According to r2SCAN, AuTa14S2 (R-3, No. 148) has an imaginary part of the interband dielectric function at 3 eV of 19 and an imaginary part of the interband dielectric function at 5 eV of 11.

At the r²SCAN+rVV10 level, TlSrPSe4 (P21/m) shows an average net Bader charge per Tl atom of 0.62 e, an average net Bader charge per Sr atom of 1.53 e, an average net Bader charge per P atom of 0.51 e and an average net Bader charge per Se atom of -0.67 e.

At the r2SCAN level, VPd9Zn2 (P4/mmm) shows a main component Vzz of the EFG tensor at V of 1.48 ×10²¹ V/m², a vanadium electric field gradient (EFG) asymmetry parameter of 0.00, a magnitude of CQ(V) of 1.86 MHz, a highest-frequency V NQR line of 0.399 MHz, a main component Vzz of the EFG tensor at Zn of 0.35 ×10²¹ V/m² and a zinc electric field gradient (EFG) asymmetry parameter of 0.00.

According to r²SCAN+U, MnRa2B6O12 (R-3, No. 148) has a size of the spin moment per manganese atom with spin-orbit interaction included of 4.33 Bohr magnetons and a total spin moment (SOC included) of 5.00 μB per formula unit.

According to r2SCAN, RuTi2B2 (P4/mbm, No. 127) has a Ti 3d contribution to N(EF) in states per eV per Ti atom of 0.27, a Ru 4d contribution to N(EF) in states per eV per Ru atom of 0.15 and a B 2p contribution to N(EF) in states per eV per B atom of 0.050.

At the r²SCAN shifted to the HSE06 gap + SOC level, BiLiRb2F6 (Fm-3m, No. 225) shows a long-wavelength refractive index of 1.60, an ε_inf of 2.57, a n at 589 nm of 1.62, a Vd of 38, a direct-transition absorption onset at α = 1 × 10⁴ cm⁻¹ of 5.53 eV and a calculated optical absorption onset relative to Eg of 0.46 eV.

According to r2SCAN, HfH2Po (R3m) has an energy separation between the two highest valence bands of 0.59 eV.

According to r2SCAN, PdFe4Cr (F-43m, No. 216) has an average net Bader charge per Cr atom of 0.76 e, an average net Bader charge per Fe atom of -0.01 e and an average net Bader charge per Pd atom of -0.73 e.